Simulation summary

[r²SCAN] MnFePtNi₅ (space group #38): density = 10.59 g/cm³, mean distance to the nearest neighbour = 2.489 Å, lattice constant a = 3.590 Å, lattice constant b = 7.227 Å, lattice constant c = 7.240 Å, mean distance from the Pt site to its 12 nearest neighbours = 2.581 Å
[GGA-PBEsol] Co2NiPd3 (space group P3m1): density = 10.78 g/cm³, mean distance to the nearest neighbour = 2.524 Å, lattice constant a = 2.645 Å, lattice constant c = 12.60 Å, mean distance from the Pd site to its 12 nearest neighbours = 2.656 Å